Computed values

gaseous Ge(SiMe3)Cl3, name: trichloro(trimethylsilyl)germane | ωB97M-V without VV10//ωB97X-D3(BJ) | permanent dipole moment: 4.78 D
an isolated pair of neutral O and Cl atoms, lowest electronic state found, positive if the Cl end is positive | scalar-relativistic r2SCAN | dipole moment μ at an interatomic distance of 1.4 Å: 1.17 D
isolated neutral S–Ca atom pair, lowest electronic state found, positive when Ca carries the partial positive charge | scalar-relativistic r2SCAN | dipole moment μ at an interatomic distance of 1.6 Å: 3.84 D | dipole moment μ at an interatomic distance of 1.8 Å: 6.60 D | dipole moment μ at an interatomic distance of 2 Å: 8.46 D
gaseous AsClBr2, name: dibromochloroarsine | ωB97M-V without VV10//ωB97X-D3(BJ) | permanent dipole moment: 1.40 D
gaseous PdCl2(PMe3)2 | PBE0-D3(BJ) | dipole moment μ: 0.03 D | HOMO level: -6.44 eV | calculated energy difference between the LUMO and the HOMO: 5.02 eV | ZPE correction to the electronic energy: 610.1 kJ mol⁻¹ | standard molar entropy at 298 K: 584 J/(mol K) | ω of the strongest IR band (harmonic): 966 cm⁻¹
gaseous Sc(hfac)3, hfac: hexafluoroacetylacetonato | PBE0-D3(BJ) | dipole moment μ: 0.01 D | HOMO level: -8.34 eV | calculated energy difference between the LUMO and the HOMO: 4.77 eV | ZPE correction to the electronic energy: 531.1 kJ mol⁻¹ | standard molar entropy at 298 K: 959 J/(mol K) | ω of the strongest IR band (harmonic): 1699 cm⁻¹
gaseous B(NMe2)(OiPr)2 | PBE0-D3(BJ) | dipole moment μ: 0.91 D | HOMO level: -6.35 eV | calculated energy difference between the LUMO and the HOMO: 6.13 eV | ZPE correction to the electronic energy: 750.7 kJ mol⁻¹ | standard molar entropy at 298 K: 513 J/(mol K) | ω of the strongest IR band (harmonic): 1234 cm⁻¹
gaseous Ru(OH)2F4 | ωB97X-D3(BJ) (remark: spin-contaminated) | total dipole moment: 3.05 D
gaseous TaClBr4, name: tetrabromochlorotantalum | ωB97M-V without VV10//ωB97X-D3(BJ) | permanent dipole moment: 0.02 D
gaseous In(OiPr)3 | PBE0-D3(BJ) | dipole moment μ: 0.01 D | HOMO level: -7.49 eV | calculated energy difference between the LUMO and the HOMO: 6.14 eV | ZPE correction to the electronic energy: 769.6 kJ mol⁻¹ | standard molar entropy at 298 K: 569 J/(mol K) | ω of the strongest IR band (harmonic): 1162 cm⁻¹
gaseous TaCl4(NSi2H6), name: tetrachloro(disilylamido)tantalum | ωB97M-V without VV10//ωB97X-D3(BJ) | permanent dipole moment: 2.72 D
isolated neutral Fe–Nb atom pair, lowest electronic state found, positive when Nb carries the partial positive charge | scalar-relativistic r2SCAN | dipole moment μ at an interatomic distance of 1.2 Å: 1.56 D | dipole moment μ at an interatomic distance of 1.3 Å: 0.97 D | dipole moment μ at an interatomic distance of 1.4 Å: 1.01 D | dipole moment μ at an interatomic distance of 1.5 Å: 1.10 D | dipole moment μ at an interatomic distance of 1.6 Å: 1.19 D | dipole moment μ at an interatomic distance of 1.8 Å: 1.45 D
gaseous Mo(OAc)3, name: tris(acetato)molybdenum | ωB97M-V without VV10//ωB97X-D3(BJ) | permanent dipole moment: 0.18 D
isolated neutral Fe–La atom pair, lowest electronic state found, positive when La carries the partial positive charge | scalar-relativistic r2SCAN | dipole moment μ at an interatomic distance of 1.3 Å: 3.76 D | dipole moment μ at an interatomic distance of 1.4 Å: 3.99 D | dipole moment μ at an interatomic distance of 1.5 Å: 4.08 D | dipole moment μ at an interatomic distance of 1.6 Å: 4.11 D | dipole moment μ at an interatomic distance of 1.8 Å: 4.14 D | dipole moment μ at an interatomic distance of 2 Å: 3.19 D
gaseous InH2(NHtBu), name: (tert-butylamido)dihydridoindium | ωB97M-V without VV10//ωB97X-D3(BJ) | permanent dipole moment: 0.54 D
gaseous WO2Me2, name: dimethyldioxotungsten | ωB97M-V without VV10//ωB97X-D3(BJ) | permanent dipole moment: 3.82 D
gaseous PCl2(NH2) | PBE0-D3(BJ) | dipole moment μ: 2.64 D | HOMO level: -7.81 eV | calculated energy difference between the LUMO and the HOMO: 6.81 eV | ZPE correction to the electronic energy: 78.7 kJ mol⁻¹ | standard molar entropy at 298 K: 326 J/(mol K) | ω of the strongest IR band (harmonic): 522 cm⁻¹
gaseous MnH(CO)5, name: pentacarbonylhydridomanganese | ωB97M-V without VV10//ωB97X-D3(BJ) | permanent dipole moment: 0.36 D
gaseous PtCl2(cod), cod: 1,5-cyclooctadiene | PBE0-D3(BJ) | dipole moment μ: 8.44 D | HOMO level: -7.23 eV | calculated energy difference between the LUMO and the HOMO: 5.55 eV | ZPE correction to the electronic energy: 491.6 kJ mol⁻¹ | standard molar entropy at 298 K: 442 J/(mol K) | ω of the strongest IR band (harmonic): 3083 cm⁻¹
gaseous WSF4, from the crystal with space group Pca21, 8 formula units per primitive cell | rev-vdW-DF2 | permanent dipole moment: 1.06 D | lowest vibrational frequency in the harmonic approximation: 122 cm⁻¹
isolated neutral Na–Pd atom pair, lowest electronic state found, positive when Pd carries the partial positive charge | scalar-relativistic r2SCAN | dipole moment μ at an interatomic distance of 1.1 Å: 1.88 D | dipole moment μ at an interatomic distance of 1.2 Å: -1.72 D | dipole moment μ at an interatomic distance of 1.3 Å: -2.81 D | dipole moment μ at an interatomic distance of 1.4 Å: -3.15 D | dipole moment μ at an interatomic distance of 1.5 Å: -3.24 D | dipole moment μ at an interatomic distance of 1.6 Å: -3.28 D
gaseous ZnMe2(SMe2) | PBE0-D3(BJ) | dipole moment μ: 2.88 D | HOMO level: -6.66 eV | calculated energy difference between the LUMO and the HOMO: 6.27 eV | ZPE correction to the electronic energy: 386.8 kJ mol⁻¹ | standard molar entropy at 298 K: 456 J/(mol K) | ω of the strongest IR band (harmonic): 703 cm⁻¹
gaseous TeH, name: tellurium monohydride | ωB97M-V without VV10//ωB97X-D3(BJ) | permanent dipole moment: 0.13 D
gaseous MoH(OSiF(OSiH3)2)(CO)5 | ωB97X-D3(BJ) | total dipole moment: 2.93 D
an isolated pair of neutral Al and Hg atoms, lowest electronic state found, positive if the Hg end is positive | scalar-relativistic r2SCAN | dipole moment μ at an interatomic distance of 2 Å: 0.62 D | dipole moment μ at an interatomic distance of 2.2 Å: 0.60 D | dipole moment μ at an interatomic distance of 2.4 Å: 0.57 D | dipole moment μ at an interatomic distance of 2.6 Å: 0.54 D
an isolated pair of neutral Sr and Pb atoms, lowest electronic state found, positive if the Pb end is positive | scalar-relativistic r2SCAN | dipole moment μ at an interatomic distance of 1.4 Å: -8.07 D | dipole moment μ at an interatomic distance of 1.5 Å: -8.18 D | dipole moment μ at an interatomic distance of 1.6 Å: -8.21 D | dipole moment μ at an interatomic distance of 1.8 Å: -8.31 D | dipole moment μ at an interatomic distance of 2 Å: -8.60 D | dipole moment μ at an interatomic distance of 2.2 Å: -3.96 D
isolated neutral Cr–Hg atom pair, lowest electronic state found, positive when Hg carries the partial positive charge | scalar-relativistic r2SCAN | dipole moment μ at an interatomic distance of 1.3 Å: -0.32 D | dipole moment μ at an interatomic distance of 1.4 Å: -0.47 D | dipole moment μ at an interatomic distance of 1.5 Å: -0.69 D | dipole moment μ at an interatomic distance of 1.6 Å: 0.19 D | dipole moment μ at an interatomic distance of 1.8 Å: 0.07 D | dipole moment μ at an interatomic distance of 2 Å: -0.08 D
gaseous Si(SiH3)Cl3, name: trichloro(silyl)silane | ωB97M-V without VV10//ωB97X-D3(BJ) | permanent dipole moment: 1.54 D
gaseous NbF4Cl | PBE0-D3(BJ) | dipole moment μ: 0.84 D | HOMO level: -10.54 eV | calculated energy difference between the LUMO and the HOMO: 6.91 eV | ZPE correction to the electronic energy: 27.4 kJ mol⁻¹ | standard molar entropy at 298 K: 364 J/(mol K) | ω of the strongest IR band (harmonic): 700 cm⁻¹
gaseous Si(OCH3)3(CH2CH2CH3) | ωB97X-D3(BJ) | total dipole moment: 1.36 D
gaseous Al(SiCl2CH3)(CH3)2 | ωB97X-D3(BJ) | total dipole moment: 2.99 D
gaseous IrOI, name: iodooxoiridium | ωB97M-V without VV10//ωB97X-D3(BJ) (remark: a ground state's spin is unsure; spin-contaminated) | permanent dipole moment: 1.47 D